cubic AgSc$_{2}$Au (Fm$\bar{3}$m) | LDA | N(E) within ~0.2 eV of E$_{F}$: 0.818 states/eV per atom | average electron speed at the Fermi level: 3.998 10⁵ m/s
trigonal Pt$_{2}$Cd (P$\bar{3}$m1), on the lattice of Pt2Ag | HSE06 | N(E) within ~0.2 eV of E$_{F}$: 0.404 states/eV per atom | average electron speed at the Fermi level: 8.760 10⁵ m/s
TiWNbC3 (P3m1) | r2SCAN+rVV10 | N(E) within ~0.2 eV of E$_{F}$: 0.357 states/eV per atom
tetragonal GePdNi$_{2}$Si$_{2}$ (P4mm), on the lattice of PtPdNi2Si2 | WC | N(E) within ~0.2 eV of E$_{F}$: 0.433 states/eV per atom
TiIn (P4/mmm), on the lattice of MnIn | r2SCAN | N(E) within ~0.2 eV of E$_{F}$: 0.744 states/eV per atom | average electron speed at the Fermi level: 3.892 10⁵ m/s
rhombohedral Pt$_{2}$NiAl$_{3}$ (R3m), -0.5% biaxial strain in the (11-20) plane | HSE06 | N(E) within ~0.2 eV of E$_{F}$: 0.349 states/eV per atom | elastic strain energy: 0.173 meV per atom | average in-plane stress (tensile positive): -0.288 GPa
cubic CrFeCoSn (F$\bar{4}$3m) | LDA | N(E) within ~0.2 eV of E$_{F}$: 0.908 states/eV per atom | average electron speed at the Fermi level: 1.298 10⁵ m/s | spin polarization around the Fermi energy: 94.62 % | highest spin moment of any atom: 1.716 μ_B
tetragonal Cu$_{4}$SnSb (P4/mmm), on the lattice of Ag4SnSb | MS-PBEl | N(E) within ~0.2 eV of E$_{F}$: 0.408 states/eV per atom
trigonal RbMoSeO$_{6}$ (P312), +3% uniaxial strain along [11-20] | HSE06 (remark: doubtful: the k-mesh, or the interpolation on it, may be too coarse) | N(E) within ~0.2 eV of E$_{F}$: 0.156 states/eV per atom
rhombohedral Ca$_{2}$Rh$_{3}$As (R$\bar{3}$m), +1% biaxial strain in the (0001) plane | HSE06 | N(E) within ~0.2 eV of E$_{F}$: 0.394 states/eV per atom | elastic strain energy: 2.363 meV per atom | average in-plane stress (tensile positive): 1.994 GPa
Ni5SiAs (P4/mmm) | r2SCAN | N(E) within ~0.2 eV of E$_{F}$: 0.554 states/eV per atom
tetragonal ZrAu$_{2}$ (I4/mmm) | rev-vdW-DF2 | N(E) within ~0.2 eV of E$_{F}$: 0.555 states/eV per atom | average electron speed at the Fermi level: 2.525 10⁵ m/s
orthorhombic CuSiSO$_{2}$ (Pmc2$_{1}$) | rVV10 | N(E) within ~0.2 eV of E$_{F}$: 0.342 states/eV per atom | spin polarization around the Fermi energy: -58.97 %
rhombohedral Sn$_{2}$AsTe (R$\bar{3}$m) | LDA | N(E) within ~0.2 eV of E$_{F}$: 0.571 states/eV per atom
VRu (P4/mmm) | WC+SOC | N(E) within ~0.2 eV of E$_{F}$: 1.645 states/eV per atom | average electron speed at the Fermi level: 2.951 10⁵ m/s
tetragonal Mg$_{2}$Ge (P4/nmm) | LDA | N(E) within ~0.2 eV of E$_{F}$: 0.285 states/eV per atom
tetragonal HfPdCuSn$_{2}$ (I$\bar{4}$m2) | BEEF-vdW | N(E) within ~0.2 eV of E$_{F}$: 0.425 states/eV per atom
monoclinic SnGe$_{2}$Pb$_{2}$ (Cm) | LDA | N(E) within ~0.2 eV of E$_{F}$: 0.107 states/eV per atom
tetragonal Sc$_{2}$O (P4/nmm) | TM | N(E) within ~0.2 eV of E$_{F}$: 0.727 states/eV per atom
CaScAu2Ga2 (P-3m1), at 8 GPa | r2SCAN+SOC | N(E) within ~0.2 eV of E$_{F}$: 0.363 states/eV per atom
tetragonal Cu$_{4}$Sn (I4/m), +1.6% biaxial strain in the (001) plane, other dimensions held | HSE06 | N(E) within ~0.2 eV of E$_{F}$: 0.186 states/eV per atom | elastic strain energy: 5.430 meV per atom | average in-plane stress (tensile positive): 3.603 GPa
Ca3AgAl3Sn2 (P-62m) | rSCAN | N(E) within ~0.2 eV of E$_{F}$: 0.222 states/eV per atom
orthorhombic ZrSi$_{2}$CGe$_{2}$ (Imm2) | HSE06 | N(E) within ~0.2 eV of E$_{F}$: 0.241 states/eV per atom
trigonal Ti$_{2}$N (P$\bar{3}$m1), +2.4% shear strain between [11-20] and [1-100] | r2SCAN+rVV10 | N(E) within ~0.2 eV of E$_{F}$: 0.935 states/eV per atom | average electron speed at the Fermi level: 2.366 10⁵ m/s | elastic strain energy: 3.487 meV per atom | shear stress: 3.851 GPa